Within r²SCAN shifted to the HSE06 gap, lutetium molybdate [No. 15] is found to have a zero-frequency electronic refractive index of 2.16, a high-frequency relative permittivity of 4.67, a real part of the complex refractive index at 589 nm of 2.22, a Δn(λ → ∞) of 0.103, a birefringence Δn at 589 nm of 0.114 and an Abbe number (νd) of 25. LiCuThSe3 [Cmcm] was studied in r²SCAN shifted to the HSE06 gap, where its zero-frequency electronic refractive index equals 2.63, its high-frequency relative permittivity equals 6.91, its real part of the complex refractive index at 589 nm equals 2.89, its Δn(λ → ∞) equals 0.157, its birefringence Δn at 589 nm equals 0.173 and its threshold energy for direct absorption of 1 per micrometer equals 2.50 eV. CdK2Te2 [No. 72] was studied in r²SCAN+rVV10 shifted to the HSE06 gap, where its zero-frequency electronic refractive index equals 2.22, its high-frequency relative permittivity equals 4.94, its real part of the complex refractive index at 589 nm equals 2.40, its Δn(λ → ∞) equals 0.091, its birefringence Δn at 589 nm equals 0.112 and its threshold energy for direct absorption of 1 per micrometer equals 2.79 eV. BaBr8CeK2 [No. 47] was studied in r²SCAN+rVV10 shifted to the HSE06 gap, where its zero-frequency electronic refractive index equals 2.03, its high-frequency relative permittivity equals 4.10, its real part of the complex refractive index at 589 nm equals 2.35, its Δn(λ → ∞) equals 0.131, its birefringence Δn at 589 nm equals 0.640 and its threshold energy for direct absorption of 1 per micrometer equals 1.58 eV. Within r²SCAN shifted to the HSE06 gap with spin–orbit coupling, BiCaO5Ta [No. 61] is found to have a zero-frequency electronic refractive index of 2.11, a high-frequency relative permittivity of 4.46, a real part of the complex refractive index at 589 nm of 2.18, a Δn(λ → ∞) of 0.027, a birefringence Δn at 589 nm of 0.035 and an Abbe number (νd) of 24. F6TiTl2 [No. 164] was studied in r²SCAN shifted to the HSE06 gap, where its zero-frequency electronic refractive index equals 1.80, its high-frequency relative permittivity equals 3.22, its real part of the complex refractive index at 589 nm equals 1.83, its Δn(λ → ∞) equals 0.031, its birefringence Δn at 589 nm equals 0.033 and its Abbe number (νd) equals 34. NaLiBr2 [I-42d] was studied in r²SCAN+rVV10 shifted to the HSE06 gap, where its zero-frequency electronic refractive index equals 1.60, its high-frequency relative permittivity equals 2.58, its real part of the complex refractive index at 589 nm equals 1.63, its Δn(λ → ∞) equals 0.002, its birefringence Δn at 589 nm equals 0.002 and its Abbe number (νd) equals 37. Cu2Fe3Nb(PO4)6 [P1] was studied in r²SCAN+U shifted to the HSE06 gap, where its zero-frequency electronic refractive index equals 1.80, its high-frequency relative permittivity equals 3.25, its real part of the complex refractive index at 589 nm equals 1.85, its Δn(λ → ∞) equals 0.099, its birefringence Δn at 589 nm equals 0.127 and its Abbe number (νd) equals 19. F6Na2PuRb [No. 146] was studied in r²SCAN shifted to the HSE06 gap, where its zero-frequency electronic refractive index equals 1.44, its high-frequency relative permittivity equals 2.08, its real part of the complex refractive index at 589 nm equals 1.45, its Δn(λ → ∞) equals 0.010, its birefringence Δn at 589 nm equals 0.011 and its Abbe number (νd) equals 73. Within r²SCAN shifted to the HSE06 gap, MgP2 [No. 64] is found to have a zero-frequency electronic refractive index of 3.17, a high-frequency relative permittivity of 10.1, a real part of the complex refractive index at 589 nm of 3.72, a Δn(λ → ∞) of 0.160, a birefringence Δn at 589 nm of 0.199 and a threshold energy for direct absorption of 1 per micrometer of 1.86 eV. Na2O6RhSc2 [No. 12] was studied in r²SCAN shifted to the HSE06 gap, where its zero-frequency electronic refractive index equals 2.11, its high-frequency relative permittivity equals 4.46, its real part of the complex refractive index at 589 nm equals 2.59, its Δn(λ → ∞) equals 0.440, its birefringence Δn at 589 nm equals 1.671 and its threshold energy for direct absorption of 1 per micrometer equals 2.00 eV. Within r²SCAN+rVV10 shifted to the HSE06 gap, CsNaSbTl [No. 160] is found to have a zero-frequency electronic refractive index of 3.16, a high-frequency relative permittivity of 9.99, a real part of the complex refractive index at 589 nm of 4.15, a Δn(λ → ∞) of 0.450, a birefringence Δn at 589 nm of 1.463 and a threshold energy for direct absorption of 1 per micrometer of 1.37 eV.